First-principles data

Task: estimate the r²SCAN+rVV10 result for CHF3 on defective single-layer MoS2 (unsupported), with 1 in 16 S sites of the top S layer vacant (coverage 0.72 per nm², intact).
Answer: net Bader charge on the adsorbate -0.03 e and vacuum level shift on adsorption 0.09 eV

Q: What does rev-vdW-DF2 give for CoF on Si-terminated CoSi2(111) (remark: some starts fell apart, so it may be short-lived)?
A: The net Bader charge on the adsorbate is -0.26 e, the work function change on adsorption (one adsorbate per 1.12 nm²) is 0.57 eV and the highest harmonic wavenumber of the adsorbate is 605 cm-1.

Q: What does rev-vdW-DF2 give for CHCCHCHCHC adsorbed on Ir(111)?
A: The net Bader charge on the adsorbate is -0.65 e, the work function change on adsorption (one adsorbate per 1.03 nm²) is -1.07 eV and the highest harmonic wavenumber of the adsorbate is 3072 cm-1.

Q: What does r²SCAN+rVV10 give for SiH3Cl adsorbed on hydroxylated α-Al2O3(0001), with 15.3 bridging OH per nm² (coverage 0.73 per nm², intact)?
A: The net Bader charge on the adsorbate is -0.02 e and the vacuum level shift on adsorption is 0.71 eV.

Q: What does rev-vdW-DF2 give for RhF adsorbed on Si-terminated MnP-type RhSi(011) (axes b < a < c) (remark: a bond is so stretched that an adsorbate may be little more than its pieces)?
A: The net Bader charge on the adsorbate is -1.30 e, the work function change on adsorption (one adsorbate per 1.58 nm²) is -0.06 eV and the highest harmonic wavenumber of the adsorbate is 538 cm-1.

Task: estimate the rev-vdW-DF2 result for Ti(N(CH3)2)Cp adsorbed on Al-terminated Al3Ti(110).
Answer: net Bader charge on the adsorbate -0.15 e, work function change on adsorption (one adsorbate per 1.4 nm²) -0.60 eV and highest harmonic wavenumber of the adsorbate 3154 cm-1

Task: estimate the rev-vdW-DF2 result for Ru(Me-amd)2(CO)2 adsorbed on Ru(0001) precovered with 5.0 O per nm² (1.59 nm² cell, Me-amd: N,N'-dimethylacetamidinate).
Answer: net Bader charge on the adsorbate -0.64 e, work function change on adsorption -1.62 eV and highest harmonic wavenumber of the adsorbate 3054 cm-1

Task: estimate the r²SCAN+rVV10 result for O3 on hydroxyl-covered β-Ga2O3(010), terminal OH density 5.8 nm⁻², bridging OH density 5.8 nm⁻² (coverage 0.73 per nm², intact).
Answer: net Bader charge on the adsorbate -0.13 e and vacuum level shift on adsorption -0.09 eV

Q: What does rev-vdW-DF2 give for CH2C(CH2)NH2* on Cu(111)?
A: The net Bader charge on the adsorbate is -0.18 e, the work function change on adsorption (one adsorbate per 0.9 nm²) is -1.10 eV and the highest harmonic wavenumber of the adsorbate is 3483 cm-1.

Task: estimate the r²SCAN+rVV10 result for TaCl5 adsorbed on TiN(111) terminated by a complete O layer on the sites of the next N layer (coverage 1.08 per nm², intact) (remark: an idealized termination).
Answer: net Bader charge on the adsorbate 0.01 e and work function change on adsorption -0.20 eV

Task: estimate the r²SCAN+rVV10 result for GaEt3 adsorbed on bare α-quartz SiO2(0001), closed by siloxane bridges (coverage 0.70 per nm², intact).
Answer: net Bader charge on the adsorbate 0.01 e and vacuum level shift on adsorption 0.07 eV

Q: What does r²SCAN+rVV10 give for HfCl4 adsorption on clean P4_2/mnm TiO2(110) (coverage 0.87 per nm², intact) (remark: at best metastable, as a reacted form is lower in r2SCAN+rVV10)?
A: The net Bader charge on the adsorbate is 0.05 e and the vacuum level shift on adsorption is 1.18 eV.

Task: estimate the rev-vdW-DF2 result for adsorbed O atom on Si-precovered Mo(321), Si precoverage 16.2 × 10¹⁴ cm⁻² (1.11 nm² cell).
Answer: net Bader charge on the adsorbate -1.63 e, work function change on adsorption 0.08 eV and highest harmonic wavenumber of the adsorbate 597 cm-1

Task: estimate the r²SCAN+rVV10 result for adsorbed InCl3 on clean Pnma NiSi(010), with b the shortest cell edge (coverage 0.89 per nm², intact) (remark: partly dissociated, with a bond stretched by over 18%; the thin slab distorts; the surface is metastable, as it has a lower form; at best metastable, as a reacted form is lower in r2SCAN+rVV10).
Answer: net Bader charge on the adsorbate -1.27 e and work function change on adsorption -0.10 eV

Task: estimate the rev-vdW-DF2 result for AlH[CH3C(NCH3)2] adsorbed on Al/Ir-terminated IrAl(110) (Me-amd: N,N'-dimethylacetamidinate) (remark: a bond is so stretched that an adsorbate may be little more than its pieces).
Answer: net Bader charge on the adsorbate 1.12 e, work function change on adsorption (one adsorbate per 1.02 nm²) -1.71 eV and highest harmonic wavenumber of the adsorbate 3059 cm-1

Task: estimate the rev-vdW-DF2 result for CC(O)O* on Rh(211).
Answer: net Bader charge on the adsorbate -0.86 e, work function change on adsorption (one adsorbate per 1.07 nm²) 0.66 eV and highest harmonic wavenumber of the adsorbate 1691 cm-1

Q: What does rev-vdW-DF2 give for Ta(CH2)(CH3)2Cl2 adsorbed on Al-terminated Al3Ta(110)?
A: The net Bader charge on the adsorbate is -1.95 e, the work function change on adsorption (one adsorbate per 1.4 nm²) is 0.38 eV and the highest harmonic wavenumber of the adsorbate is 3030 cm-1.

Q: What does rev-vdW-DF2 give for adsorbed Ta(HCl)(NH)Cl4 on ε-TaN(10-11) (N termination)?
A: The net Bader charge on the adsorbate is -1.26 e, the work function change on adsorption (one adsorbate per 1.12 nm²) is -0.03 eV and the highest harmonic wavenumber of the adsorbate is 3265 cm-1.

Task: estimate the rev-vdW-DF2 result for BH2* on W(110).
Answer: net Bader charge on the adsorbate -0.72 e, work function change on adsorption (one adsorbate per 1.14 nm²) -0.12 eV and highest harmonic wavenumber of the adsorbate 2273 cm-1

Task: estimate the r²SCAN+rVV10 result for atomic H adsorbed on a free monolayer of h-BN (coverage 0.74 per nm²).
Answer: net Bader charge on the adsorbate 0.00 e, vacuum level shift on adsorption 0.02 eV and magnitude of the adsorbate's Hirshfeld spin moment 0.89 μB

Q: What does r²SCAN+rVV10 give for Mo(NtBu)2(NMe2)2 adsorbed on Si(100)-(2×1), with one OH and one H on each dimer, and every OH on the same side of the row (coverage 0.42 per nm², intact) (remark: at best metastable, as a reacted form is lower in r2SCAN+rVV10)?
A: The net Bader charge on the adsorbate is 0.10 e and the vacuum level shift on adsorption is -0.38 eV.

Task: estimate the rev-vdW-DF2 result for CHNH on Si/Ti-terminated Ti5Si3(0001) (remark: the program warned about an electronic state).
Answer: net Bader charge on the adsorbate -1.53 e, work function change on adsorption (one adsorbate per 1.44 nm²) -0.37 eV and highest harmonic wavenumber of the adsorbate 3273 cm-1

Task: estimate the r²SCAN+rVV10 result for EtOH adsorbed on a free monolayer of WS2 (coverage 0.72 per nm², intact).
Answer: net Bader charge on the adsorbate 0.00 e and vacuum level shift on adsorption -0.10 eV

Q: What does r²SCAN+rVV10 give for O3 on the pristine bixbyite Y2O3 (111) surface (coverage 0.52 per nm², intact) (remark: the gap nearly closes, so it's sensitive to the cell and method)?
A: The net Bader charge on the adsorbate is -0.87 e, the vacuum level shift on adsorption is 0.18 eV and the magnitude of the adsorbate's Hirshfeld spin moment is 0.95 μB.